Simulation summary

| Formula | Symmetry | Theory | Result |
|---|---|---|---|
| rhombohedral Rb3Ac3PuS8 | #166 | r2SCAN+rVV10 | site moments (Pu) 4.02 μB |
| Ba2PdScO6 | Fm-3m | r²SCAN | site moments (Pd) 0.28 μB; site moments (O) 0.11 μB |
| CsCaCrCl6 | P312 | r2SCAN+U+rVV10 | site moments (Cr) 2.75 μB |
| trigonal CrCoAs2 | #164 | r²SCAN | site moments (Cr) 2.91 μB; site moments (Co) 0.56 μB; site moments (As) -0.14 μB |
| tetragonal MnGa | #141 | r²SCAN | site moments (Mn) 3.31 μB; site moments (Ga) -0.15 μB |
| tetragonal CrNi6In | #123 | r²SCAN | site moments (Cr) 2.33 μB |
| tetragonal Rb2KFeOF5 | #107 | r2SCAN+U | site moments (Fe) 3.13 μB; site moments (O) 0.08 μB |
| tetragonal FeNiSn4 | #124 | r²SCAN | site moments (Fe) 2.50 μB; site moments (Sn) -0.03 μB |
| orthorhombic NpBr3F | #46 | r2SCAN+rVV10 | site moments (Np) 2.46 μB |
| orthorhombic (NH4)2CrF5 | #62 | r2SCAN+U+rVV10 | site moments (Cr) 2.39 μB |
| monoclinic Hg3PaTe2Cl6 | #14 | r2SCAN+rVV10 | site moments (Pa) 0.92 μB |
| monoclinic Ba2Bi2CuZnF14 | #15 | r²SCAN | site moments (Cu) 0.77 μB |
| hexagonal ordered V2Ge0.5Si0.5N | #187 | r²SCAN | site moments (Ge) -0.03 μB |
| trigonal Ba3Al2PuO8 | #164 | r2SCAN+U | site moments (Pu) 3.55 μB |
| tetragonal Co2PdPt4Cu | #99 | r²SCAN | site moments (Pd) 0.17 μB; site moments (Cu) 0.05 μB |
| tetragonal SrCo2P4 | #139 | r²SCAN | site moments (Co) 0.39 μB |
| CeU4O10 | R-3m | r2SCAN+U | site moments (Ce) 0.61 μB |
| Zr4AuInC2 | P-6m2 | r²SCAN | site moments (Au) 0.05 μB |
| KMn(SO4)2 | P-1 | r2SCAN+U | site moments (Mn) 3.38 μB |
| trigonal RbMnRhCl6 | #149 | r2SCAN+U+rVV10 | site moments (Mn) 4.49 μB |
| monoclinic Rb2PuBr2Cl4 | #12 | r2SCAN+U | site moments (Pu) 3.88 μB; site moments (Br) -0.03 μB |
| monoclinic Au2Am(SO4)4 | #12 | r²SCAN | site moments (Am) 5.59 μB |
| monoclinic EuGa2(SeO3)4 | #10 | r²SCAN | site moments (Eu) 6.78 μB |
| orthorhombic Ag2PuO4 | #65 | r2SCAN+U | site moments (Pu) 1.67 μB |
| Co2RhPt | I4/mmm | r²SCAN | site moments (Co) 2.26 μB; site moments (Rh) 0.89 μB; site moments (Pt) 0.44 μB |
| KEu(SeO3)2 | C2/c | r²SCAN | site moments (Eu) 6.02 μB |
| MnV2O6 | C2/c | r2SCAN+U | site moments (Mn) 4.11 μB; site moments (V) 0.13 μB |
| hexagonal Ba3Pt2InO9 | #194 | r²SCAN | site moments (Pt) 0.14 μB |
| monoclinic CoAuTe4 | #10 | r2SCAN+rVV10 | site moments (Co) 0.21 μB |
| monoclinic Ba2PuO2(PO4)2 | #12 | r2SCAN+U | site moments (Pu) 1.65 μB |
| monoclinic NaPb2NpBr8 | #10 | r2SCAN+U | site moments (Np) 3.78 μB |
| CoMn3O8 | P63mc | r2SCAN+U | site moments (Co) -0.89 μB; site moments (Mn) 2.61 μB |